{"compound": "YFe₂SiP", "space_group": "I4mm, #107", "method": "r²SCAN", "lowest optical phonon frequency at Γ (imaginary shown as negative) [cm-1]": 178.8}
{"compound": "In2PAs", "space_group": "C2/m", "method": "GFN1-xTB (tight binding)", "lowest optical phonon frequency at Γ (imaginary shown as negative) [cm-1]": 17.72}
{"compound": "NbRhGe", "space_group": "F-43m, #216", "method": "GGA-PBEsol", "atomic volume [Å³/atom]": 17.2}
{"compound": "SrBiS₂Cl", "space_group": "C2/m, #12", "method": "GGA-PBEsol", "remark": "without LO-TO splitting", "highest optical phonon frequency at Γ [cm-1]": 291}